Computed values

Calculations on an S atom (bonded to 4 F) of intact adsorbed SF4 on a-HfO2 functionalized with OH at 6.7 groups/nm² (coverage 0.84 per nm²) with r2SCAN ΔSCF on r2SCAN+rVV10 geometries (remark: not checked against measurements; one small patch, and a learned potential made the glass) yield an initial-state term of ΔEB(S 2p3/2) relative to S attached to 4 F in SF4 gas of -0.01 eV.